## orthorhombic HfO₂ (Pca21, No. 29) with 6.25% of its cations replaced by La, one (001) cation plane being filled before the adjacent one is started, and 1.56% of its O sites left vacant to balance the charge, stress-free, Hf30La2O63 cell, single domain, axis 1 the long one and 3 along the polarization as counted from fluorite
LDA results
remark: not checked against measurements
33 component of the piezoelectric strain tensor d: -3.1 pm/V
31 component of the piezoelectric strain tensor d: -1.4 pm/V
32 component of the piezoelectric strain tensor d: -2.2 pm/V
15 component of the piezoelectric strain tensor d: -1.8 pm/V
24 component of the piezoelectric strain tensor d: 7.6 pm/V
substrate-clamped piezoelectric response d33,f along c: -4.35 pm/V

## non-centrosymmetric orthorhombic Pca21 ZrO₂ co-substituted with N on 1.56% of the anion positions and Cl on 1.56% of the anion positions, stress-free, Zr32O62NCl cell, single domain, axis 1 the long one and 3 along the polarization as counted from fluorite
r2SCAN+rVV10 results
remark: not checked against measurements
33 component of the piezoelectric strain tensor d: -2.6 pm/V
31 component of the piezoelectric strain tensor d: -2.7 pm/V
32 component of the piezoelectric strain tensor d: -3.3 pm/V
15 component of the piezoelectric strain tensor d: -3.2 pm/V
24 component of the piezoelectric strain tensor d: 8.3 pm/V
substrate-clamped piezoelectric response d33,f along c: -4.46 pm/V